Within RPBE ΔSCF on r2SCAN+rVV10 geometries, an N atom (in H3N2; bonded to H and N, and to Pd of the surface) of the adsorbed product of the step N2H4 → NHNH2* + H* (N2H4 dissociates at a bond to H) on bare Pd(111) slab (adsorbed at an areal density of 0.95/nm²) (remark: the product may have lower forms) is found to have a N 1s core-level binding energy relative to E_F (calibrated against one experimental peak) of 398.08 eV. Within LAK + Landauer transport, C_i at the (101) twin boundary in TiSi₂ (C54) (1.24 solute atoms per nm², with a the shortest axis and c the longest) (remark: the same calculation in r2SCAN missed its lab check on pure metals' clean boundaries; may not be converged) is found to have a solute-induced increase in specific grain boundary resistance of 0.191 fΩ m², a Sharvin-corrected specific resistance of 1.16 fΩ m², a mean electron reflection probability of 42.8 % and a Landauer conductance divided by cross-sectional area of 0.3701 ×10¹⁵ S/m². Within r2SCAN+rVV10//rev-vdW-DF2, the reaction Ru(CH3)F4* + H* → RuF4* + CH4* on Al/Ru-terminated RuAl(110) (remark: this method puts whole depositions too far uphill; the energy of spin polarization is rev-vdW-DF2's; the slab's lower magnetic state isn't used) is found to have a reaction energy E_rxn, non-interacting separate adsorbates of -0.09 eV. an H interstitial near where Al₂SiO₅ meets the (0001) face of GaN (interface 2: amorphous Al₂SiO₅ on the (000-1) N-terminated face of GaN, site 2.8 Å into the Al₂SiO₅, bonded to 1 O at q = +1, to 1 Al at q = -1) was studied in TASK (remark: one site in one model; one charge is only metastable; its depth differs with its charge; the same calculation in HSE06 missed its lab check), where its thermodynamic charge-state transition energy (+1/0) from the valence band top of GaN equals 4.41 eV.